Computed values

| compound | symmetry | case | method | remark | result | observed |
|---|---|---|---|---|---|---|
| ordered Rb$_{0.5}$K$_{0.5}$NbO$_{3}$ | P4/mmm | - | TPSS | - | CBM effective mass 0.39 m0 | - |
| Mn2SeTe | C222 | +2% uniaxial strain along [001] | GGA-PBEsol | - | cell parameter a 5.752 Å; unit-cell edge length b 5.916 Å; unit-cell parameter c 6.039 Å; density ρ 5.115 g cm⁻³; mean NN distance 2.514 Å; shortest Te–neighbor distance in the first coordination shell 2.650 Å | - |
| mercury cobalt fluoride HgCoF$_{4}$ | Pbcn | - | r²SCAN | - | magnetization M 0.0 μB per atom | - |
| 2H-CuInO$_{2}$ | P6$_{3}$/mmc | - | HSE03 | - | theoretical minimum direct energy gap 2.372 eV | - |
| cesium gold copper bromide CsAuCuBr$_{3}$ | Ama2 | using the CsAuCuI$_{3}$ cell parameters | HSE06+D3(BJ) | - | theoretical E$_{gap}$ 2.2 eV | - |
| ordered Sn$_{0.125}$Si$_{0.875}$C | Cm | - | GGA-PBEsol | - | theoretical E$_{gap}$ 1.5 eV | - |
| ordered In$_{0.625}$Ga$_{0.375}$Se | P3m1 | shear strain of +1.2% between the [0001] and [1-100] directions | rev-vdW-DF2 | - | theoretical E$_{gap}$ 0.2 eV | - |
| Pd-Au-In-Sn compound PdAu$_{2}$InSn | P3m1 | - | PET-OMat-S (machine-learned potential) | - | C$_{11}$ 85.99 GPa; C$_{12}$ 103.9 GPa; C$_{13}$ 50.87 GPa; C$_{33}$ 113.3 GPa; C$_{44}$ 14.09 GPa | - |
| Pt-Ag compound PtAg$_{5}$ | P-3m1 | - | EAM (force field) | - | lowest ω$_{opt}$(Γ) (< 0 if imaginary) 32.63 1/cm | - |
| Ba4TlCdSn2 | R-3m | - | SevenNet-0 (machine-learned potential) | - | volume per atom 39 Å^3/atom | - |
| ordered Ba$_{0.5}$Sr$_{0.5}$P$_{2}$O$_{6}$ | P2/m | - | MACE-MPA-0+D3(BJ) (machine-learned potential) | - | lowest ω$_{opt}$(Γ) (< 0 if imaginary) 83.90 1/cm | - |
| Au-Cu-Sn compound Au$_{2}$CuSn | Pmm2 | - | MACE-MPA-0 (machine-learned potential) | - | Voigt–Reuss–Hill shear modulus 9.35 GPa; polycrystalline Young's modulus (Hill) 27.04 GPa; Hill-averaged Poisson ratio 0.446; v$_{L}$ (polycrystal) 2.708 km s⁻¹; shear sound speed (polycrystalline) 0.847 km s⁻¹; Debye temperature from elastic constants 108.9 K | - |
| Na2MnGe2O6 | Fdd2 | - | PBE+U | - | largest on-site spin moment 4.580 Bohr magnetons | - |
| vacancy-ordered double perovskite Cs$_{2}$TeCl$_{6}$ | - | -2% isotropic strain within the (001) plane | r²SCAN | - | ε(0) 7 | - |
| monoclinic Ga$_{2}$O$_{3}$ | - | - | GGA-PBE | - | cell parameter a 12.46 Å; unit-cell edge length b 3.083 Å; unit-cell parameter c 5.878 Å; density ρ 5.677 g cm⁻³; mean NN distance 1.888 Å; β (conventional cell) 103.7 ° | a = 4.982, c = 13.433 Å (298 K, on the paper's own axes), density = 5.88 g/cm³ (β, X-ray density) |
| ordered Sn$_{0.25}$Ge$_{0.75}$ | P-3m1 | +1.6% isotropic strain within the (0001) plane | PET-OMat-S (machine-learned potential) | without LO-TO splitting | highest optical phonon frequency at Γ 257 1/cm | - |